First-principles data

TaRbSI<sub>2</sub>Cl<sub>2</sub> (C2, monoclinic); r²SCAN; formation energy per atom -1.41 eV per atom
ZrPd2Cu (I4/mmm); r²SCAN; DOS near E<sub>F</sub> (about ±0.2 eV) 0.384 states/eV per atom; ⟨v<sub>F</sub>⟩ 5.310 10⁵ m/s; free-carrier plasma energy averaged over all directions 4.619 eV; ħω_p,ab 4.622 eV; unscreened plasma frequency along c 4.611 eV; ⟨ρλ⟩ (orientational average) 13.87 10⁻¹⁶ Ω m²